First-principles data

r2SCAN+rVV10 gives an antiparallel bilayer of H-MoTe2 in AbA AcA stacking (sites lettered from the bottom, anions in capitals) (remark: not checked against measurements) a total energy minus that of the AbA BaB stacking sequence of 91.81 meV per unit cell and a d_int (distance between the layers' facing atomic planes) of 4.234 Å. optB88-vdW//rev-vdW-DF2 gives the reaction Ru(EtCp)2(g) + 28 O3(g) → Ru(s) + 14 CO2(g) + 9 H2(g) + 28 O2(g) (remark: this method missed its lab check, putting depositions too far uphill) a ΔE_rxn (electronic) of -92.87 eV, a reaction Gibbs energy at 200 °C with all gaseous species at partial pressures of 1 bar of -108.30 eV, a reaction Gibbs energy at 300 °C with all gaseous species at partial pressures of 1 bar of -111.29 eV and a reaction Gibbs energy at 400 °C with all gaseous species at partial pressures of 1 bar of -114.24 eV. PBEsol + Boltzmann transport with a constant relaxation time gives rhombohedral Ca₂N (calcium subnitride) in R3̄m, #166 (r2SCAN structure) (remark: the same calculation in r2SCAN missed its lab check on Hall coefficients for a constant mean free path; without dispersion, so weakly bound layers or chains may lie too far apart; so anisotropic that a polycrystal's value can lie far from the mean) an ordinary low-field Hall coefficient RH for B ∥ a at 295 K (negative for electrons) of -8.10 ×10⁻¹⁰ m³/C, a weak-field ordinary Hall constant at 295 K for a c-axis field (positive if hole-like) of -4.64 ×10⁻¹⁰ m³/C and a directionally averaged low-field Hall coefficient R0 at T = 295 K of -6.95 ×10⁻¹⁰ m³/C. ωB97M-V//PBE0-D3(BJ) gives the gas-phase reaction Si(nPr)Cl3 → SiHCl3 + propene (remark: not checked against measurements) a 298 K reaction enthalpy of 138.8 kJ/mol, a reaction free energy at 298 K and 1 bar of 89 kJ/mol, a reaction free energy at 500 K and 1 bar of 53 kJ/mol and a reaction free energy at 700 K and 1 bar of 18 kJ/mol. transition-state theory on RPBE//r2SCAN+rVV10 predicts that the reaction AsH3(g) + Cl* → AsH2* + HCl(g) (exchange with a surface group; the two bonds swap partners) at a surface Ge atom on Ge(111)-Cl surface (1.25 nm² cell) (remark: not checked against measurements) has a lg(r/s⁻¹) per free surface site, gas → TS, 1 Torr, 300 °C of -20.1, a lg(r/s⁻¹) per free surface site, gas → TS, 1 Torr, 400 °C of -16.8 and a lg(r/s⁻¹) per free surface site, gas → TS, 1 Torr, 500 °C of -14.4. ωB97M(2) with measured sublimation enthalpies gives the reaction IrCl(CO)3(g) + 1/2 chd(g) → Ir(s) + 1/2 C6H6(g) + 3 CO(g) + HCl(g) (chd: 1,3-cyclohexadiene) (remark: the same calculation in ωB97M-V missed its lab check) an enthalpy change of the reaction at 298 K of 1.67 eV. PBE0-D3(BJ) on r2SCAN+rVV10 geometries gives the reaction Si-N + NH3 → Si-NH2 + H-N of one molecule with one Si-N bond in Si₄O₅N₂ (amorphous) (lowest found in a search over such bonds) (remark: the same calculation in r2SCAN+rVV10 missed its lab check on reaction energies; a learned potential made the glass) a product-state energy with the free molecule plus empty glass as the zero of energy (negative = more stable) of -2.00 eV. ωB97M-V/SMD//B3LYP-D4 with no outer waters predicts that [Ru(CH₃N₅)(OH)(H₂O)₄]²⁺(aq) (octahedral, doublet, ligand bound by 1 ring N, protonated at ring N; ligand, in any protonation state: 5-aminotetrazolate) has an orbital energy of the HOMO of -9.495 eV, an energy of the lowest unoccupied molecular orbital (which may be diffuse) of -0.940 eV, a solvation free energy (continuum model) of -912.0 kJ/mol and a total dipole moment (COM origin) of 10.76 D. r2SCAN ΔSCF on r2SCAN+rVV10 geometries gives a surface Al atom (bonded to 3 N, and to F of the adsorbate; 1.9 Å below the adsorbate-free surface's top heavy atom) beside reacted HF (split into F (on Al) and H (on N)) on AlN(0001), with NH2 on three in four of the top Al atoms and NH3 on the rest (coverage 1.00 per nm²) (remark: its lab check passed, but had no case like this; the slab has an unscreened polarization field; other products may be lower) a ΔBE_final(Al 2p3/2) vs. substrate peak of 0.32 eV. DFT (r2SCAN) gives an O atom (neighbours Ga at 1.88 Å (which has 4 O), Zn at 1.99 Å (4 O), Zn at 2.00 Å (4 O), In at 2.48 Å (5 O); 2.78 Å from the defect) at an O vacancy (charge +1; the missing O was bonded to 2 In and 2 Zn; nearest metals Zn at 1.8 Å, In at 2.0 Å, Zn at 2.1 Å, In at 2.4 Å and Ga at 3.4 Å) in melt-quenched amorphous InGaZnO₄ (quench rate 270 K/ps) (remark: a learned potential made the glass; it may ionize in a larger cell; this form is never the stable one in HSE06) a s-orbital spin population in the atom's PAW sphere of 0.009 electrons and an on-site p spin magnetisation within the PAW radius of 0.030 electrons. PBE0-D3(BJ)/SMD//B3LYP-D4 with no outer waters predicts that the aqueous equilibrium [TiO(HPO4)(H2O)4] + H3PO4 ⇌ [TiO(H2PO4)2(H2O)3] + H2O (ligand, in any protonation state: phosphate) (remark: not checked against measurements, and ωB97M-V/SMD's mean absolute error on binding constants is 8.1 log units) has a log Keq at 25 °C of 9.7. r2SCAN+rVV10 gives the reaction La* + 3 F* + 3 SiBr4(g) → La vacancy + LaBr3(g) + 3 SiFBr3(g) at a top La atom (originally bonded to 9 F) on LaF₃ (0001) surface (1.33 nm² cell) (remark: this method missed its lab check on which materials etch) an overall reaction energy per atom removed of 4.62 eV. HISS predicts that a Si dangling bond (backed by three Si, a model of the Pb1 centre) with added NH2 near the interface of SiO₂ layer on Si(001) (0.7 Å into the Si from interface 2) (remark: one site in one model; shallow levels aren't counted; a lower structure may be missing) has a defect charge stable across the Si bandgap of 0.00 e. ωB97M-V//r2SCAN+rVV10 gives the reaction Hf(NMe2)4 → HfC8H24N4(H2)* (in which the surface's O-H bond parts, with what it took from the surface in brackets; Hf(NMe2)4 = tetrakis(dimethylamido)hafnium) on a-Ta₂O₅ with an OH site density of 4.7 sites/nm² (1.27 nm² cell) (remark: not checked against measurements; one patch of a glass that a learned potential made; the slab has a lower form) an E(adsorbed products) − E(separated reactants) of -3.23 eV. binary-encounter-Bethe (BEB) theory on Hartree-Fock orbitals with an ωB97M-V threshold predicts that gaseous NEtMe (name: ethylmethylaminyl radical) (remark: not checked against measurements) has an electron-impact TICS at 70 eV of 9.91 Å², an electron-impact TICS at 100 eV of 9.77 Å², an electron-impact TICS at 200 eV of 7.85 Å², an electron-impact TICS at 500 eV of 4.63 Å² and an electron-impact TICS at 1000 eV of 2.82 Å². DFT (r2SCAN) predicts that shear displacement of 1/2[110] across the (001) slip plane in cubic CdS (cadmium(II) sulfide) in F4̄3m, #216 (between atomic planes 1.47 Å apart) (remark: not checked against measurements) has a γus (normal relaxation only) of 1232 mJ/m², a normalized displacement at the GSFE curve maximum, with atoms relaxed only normal to the fault plane of 0.5 and a peak restoring shear stress from the GSFE curve, normal-only relaxation of 10.49 GPa.